Computed values

formula, symmetry, method, result
Na2GdOsO6, C2/m, DFT (r2SCAN), maximum spin moment within an atomic sphere 6.83 μ_B
ZnSc4Se3, Cmmm, DFT (r2SCAN), single-crystal elastic constant C11 140 GPa; single-crystal elastic constant C12 30.7 GPa; single-crystal elastic constant C13 76.8 GPa; single-crystal elastic constant C22 167 GPa; single-crystal elastic constant C23 27.3 GPa; single-crystal elastic constant C33 142 GPa
Hf5Sn3N, P63/mcm, DFT (r2SCAN), real part of the relative permittivity at 633 nm 8.6; absorptive part ε2 of the complex permittivity for 633 nm light 19
Cs3InV2Cl9, C2/m, hybrid DFT (HSE06), computed bandgap 0.94 eV